{"compound": "Al2Ta3C", "space_group": "P4_132", "system": "Ga_Al, site fraction 1/8", "method": "SCAN", "remark": "doubtful: it includes the strain energy of another functional's geometry", "substitutional energy [eV]": 0.01}
{"compound": "cadmium silicon phosphide chalcopyrite", "system": "Br_P, site fraction 1/16", "method": "DFT-LDA", "remark": "doubtful: it includes the strain energy of another functional's geometry", "substitutional energy [eV]": 1.12}
{"compound": "copper metasilicate", "space_group": "Pmma", "system": "Mg_Si, site fraction 1/8", "method": "rVV10", "remark": "not the ground state", "substitutional energy [eV]": 2.47}
{"compound": "Ag2BaSiSe2Te2", "space_group": "C2", "system": "Bi_Se, site fraction 1/8", "method": "r2SCAN meta-GGA", "substitutional energy [eV]": 2.14}